According to SG4, the (100) face of SrMgZnGe2 [I-4m2, #119] (4.4 Å film) has a density of states within about 0.2 eV of the Fermi level of 0.359 states/eV per atom. According to GGA-PBEsol, the (10-11) surface of MgFe6Ge4 [R-3m] (12.6 Å film) has a density of states within about 0.2 eV of the Fermi level of 0.832 states/eV per atom, a spin polarisation near the Fermi level of -36.57 % and a largest spin moment on one atom of 2.099 μB. At the r²SCAN level, the (110) surface of Ba2SrZn [P4mm] (11.4 Å film) shows a density of states within about 0.2 eV of the Fermi level of 1.243 states/eV per atom. At the HSE level, a (10-10)-oriented film of Mg3Sc3Pd2Au (about 12 Å thick (on the ordered crystal's own axes), with In for the outermost Mg) shows a density of states within about 0.2 eV of the Fermi level of 0.586 states/eV per atom. According to r²SCAN, the (10-10) face of Sc3RhIn3Sn2 [P-62m, #189] (6.3 Å film) has a density of states within about 0.2 eV of the Fermi level of 0.704 states/eV per atom. At the r²SCAN level, the (110) face of TiTa2NbC4 [P4/mmm, #123] (11.0 Å film) shows a density of states within about 0.2 eV of the Fermi level of 0.388 states/eV per atom. At the HISS level, a (100) film of Rh6CoPt2 (about 11 Å thick (on the ordered crystal's own axes), with Ru for the outermost Rh) shows a density of states within about 0.2 eV of the Fermi level of 0.432 states/eV per atom, a spin polarisation near the Fermi level of 2.35 % and a largest spin moment on one atom of 2.633 μB. According to r²SCAN+rVV10, TiPtGe2 [Pmc21] has a density of states within about 0.2 eV of the Fermi level of 0.500 states/eV per atom. According to r²SCAN, BaLaPd2P2 [P-3m1, #164] has a density of states within about 0.2 eV of the Fermi level of 0.245 states/eV per atom. According to GGA-PBEsol, the (101) face of Ti3Nb2Ru5 [P4/mmm, #123] (9.0 Å film) has a density of states within about 0.2 eV of the Fermi level of 0.726 states/eV per atom. According to r²SCAN, the (110) surface of Mo2RuCu [P4mm] (4.5 Å film) (remark: doubtful) has a density of states within about 0.2 eV of the Fermi level of 0.788 states/eV per atom. According to GGA-PBEsol, a (010)-oriented film of Sc2ZrNiAu2Al3 (about 12 Å thick ({10-10} on the underlying hexagonal axes)) has a density of states within about 0.2 eV of the Fermi level of 0.697 states/eV per atom. At the r²SCAN+D3(BJ)-ATM level, the (010) face of TiBi2 [Fddd, #70] (7.6 Å film) shows a density of states within about 0.2 eV of the Fermi level of 0.689 states/eV per atom. At the r²SCAN level, the (100) surface of HfPtZn [Cmcm] (4.3 Å film) (remark: doubtful) shows a density of states within about 0.2 eV of the Fermi level of 0.623 states/eV per atom. At the r²SCAN+D3(BJ)-ATM+SOC level, the (100) face of LaRhAgGa2 [P4/nmm, #129] (8.6 Å film) shows a density of states within about 0.2 eV of the Fermi level of 0.655 states/eV per atom. According to DFT-LDA, the (100) face of ZrTiN [Pmn21, #31] (6.3 Å film) has a density of states within about 0.2 eV of the Fermi level of 0.969 states/eV per atom. According to GGA-PBEsol, the (100) face of Sc4CNO2 [I4/mmm, #139] (9.0 Å film) has a density of states within about 0.2 eV of the Fermi level of 0.158 states/eV per atom. According to r²SCAN+SOC, the (10-10) face of La3RhAl3Sn2 [P-62m, #189] (19.3 Å film) has a density of states within about 0.2 eV of the Fermi level of 0.457 states/eV per atom. At the r²SCAN level, the (11-20) face of CoPt2Ni2Si4 [P3m1, #156] (7.8 Å film) shows a density of states within about 0.2 eV of the Fermi level of 0.600 states/eV per atom. According to r²SCAN, the (11-20) surface of HfTaNb2C4 [R3m] (7.9 Å film) has a density of states within about 0.2 eV of the Fermi level of 0.322 states/eV per atom. At the r²SCAN level, the (110) face of TiV2 [I4/mmm, #139] (4.3 Å film) shows a density of states within about 0.2 eV of the Fermi level of 1.779 states/eV per atom. According to GGA-PBEsol, the (100) surface of MgVGe [P4/nmm] (5.7 Å film) has a density of states within about 0.2 eV of the Fermi level of 0.843 states/eV per atom, a spin polarisation near the Fermi level of 8.66 % and a largest spin moment on one atom of 0.779 μB. According to r²SCAN, the (100) face of Hf8Si [I4/mmm, #139] (13.9 Å film) has a density of states within about 0.2 eV of the Fermi level of 0.905 states/eV per atom. At the GGA-PBEsol level, the (010) face of Pd6ZnIn5 [C2/m, #12] (6.8 Å film) (remark: doubtful: the k-mesh, or the interpolation on it, may be too coarse) shows a density of states within about 0.2 eV of the Fermi level of 0.390 states/eV per atom.